Calculated properties

With r2SCAN, we obtain for cubic HgZr3 [Pm-3n, #223] a reflectivity at 450 nm of 63 %, a reflectivity at 550 nm of 64 %, a reflectivity at 633 nm of 70 % and a reflectivity at 650 nm of 70 %.